{"formula": "Ca8Ga2Sn", "sg": "C2/m", "xc": "r2SCAN meta-GGA", "net spin magnetic moment including spin–orbit interaction [μB per formula unit]": 1.60}
{"formula": "K3IrF8", "sg": "I4/mmm", "xc": "r2SCAN meta-GGA", "Ir–F nearest-neighbor distance [angstrom]": 2.01, "K–F nearest-neighbor distance [angstrom]": 2.66}
{"formula": "FrMn4O8", "sg": "C2/m", "xc": "HSE06 hybrid DFT", "theoretical smallest valence-to-conduction band separation at the same k-point [eV]": 1.77}
{"formula": "Sr2MgRhO6", "sg": "I4/m", "xc": "r2SCAN meta-GGA", "formation enthalpy [eV atom⁻¹]": -2.20}
{"formula": "Rb2PbMgBr6", "sg": "P2_1/c", "xc": "r2SCAN+rVV10", "band center ε_4p − E_VBM of occupied Br states [eV]": -1.36}
{"formula": "Ag2Zn2Ga7", "sg": "C2/c", "xc": "r2SCAN meta-GGA", "plasma frequency [eV]": 4.54, "root-mean-square Fermi velocity [×10⁵ m/s]": 7.16, "ρλ [×10⁻¹⁶ Ω m²]": 18.5, "ωp,min [eV]": 4.10, "highest plasma frequency ωp in any direction [eV]": 4.98, "best-axis ρλ [×10⁻¹⁶ Ω m²]": 16.3}
{"formula": "Rb2SnTe2Se", "sg": "P-1", "xc": "r2SCAN+rVV10", "density of states effective mass for electrons [m0]": 2.1, "effective density of states in the conduction band at 300 K [per cm³]": 7.6e+19, "CB1–CB2 separation [eV]": 0.15, "effective mass (holes) [m0]": 3.0, "hole DOS mass mdh [m0]": 5.1, "300 K effective density of valence-band states NV [per cm³]": 2.9e+20}
{"formula": "LiBaCuF6", "sg": "P312", "xc": "r2SCAN meta-GGA", "abs(CQ) for Ba [MHz]": 60.4, "highest pure quadrupole resonance frequency of barium [MHz]": 30.2, "EFG Vzz (Cu) [×10²¹ V/m²]": 0.53, "(Vxx − Vyy)/Vzz at the Cu site": 0.01, "abs(CQ) for Cu [MHz]": 2.82, "highest pure quadrupole resonance frequency of copper [MHz]": 1.41}
{"formula": "Y4Sb3S", "sg": "Cmmm", "xc": "r2SCAN+rVV10", "interband imaginary permittivity ε″ at 3 eV": 9.5, "interband imaginary permittivity ε″ at 5 eV": 9.3}
{"formula": "Bi2Sn2Se5", "sg": "P-3m1", "xc": "r2SCAN shifted to the HSE06 gap + spin-orbit coupling", "n(E ⊥ c) at 589 nm": 4.94, "refractive index for 589 nm light polarised parallel to the c-axis": 5.47}
{"formula": "C14H12BrN5O2", "sg": "P-1", "xc": "r2SCAN+rVV10 shifted to the HSE06 gap", "photon energy hν at the 1 per micron onset of direct absorption [eV]": 3.06, "theoretical E_onset − Eg [eV]": 0.07, "photon energy hν at the 10 per micron onset of direct absorption [eV]": 3.17, "589 nm absorption coefficient due to k-conserving transitions [per μm]": 0.00, "ideal solar cell efficiency η (thickness L = 0.5 μm, direct absorption) [%]": 4.0}
{"formula": "Sc3Co2Zn9", "sg": "Immm", "xc": "r2SCAN meta-GGA", "volume [Å^3/atom]": 15.4}
{"formula": "Y2Nb4Al3N3", "sg": "C2/c", "xc": "r2SCAN meta-GGA", "Nb–N nearest-neighbor distance [angstrom]": 2.14, "Y–N nearest-neighbor distance [angstrom]": 2.41, "first-neighbor distance r(Al–Al) [angstrom]": 2.79}
{"formula": "Y8Zn", "sg": "I4/mmm", "xc": "r2SCAN meta-GGA", "first-neighbor distance r(Y–Y) [angstrom]": 3.44, "Y–Zn nearest-neighbor distance [angstrom]": 3.44}
{"formula": "RaCo3V2O8(OH)2", "sg": "R-3m", "xc": "r2SCAN+U", "theoretical smallest valence-to-conduction band separation at the same k-point [eV]": 2.75, "theoretical energy gap including spin-orbit interaction [eV]": 2.59}
{"formula": "HfZr2NiAg2Al3", "sg": "Amm2", "xc": "r2SCAN meta-GGA", "average Bader charge of Hf [e]": 1.51, "average Bader charge of Zr [e]": 1.50, "average Bader charge of Ni [e]": -2.81, "average Bader charge of Ag [e]": -2.24, "average Bader charge of Al [e]": 0.93}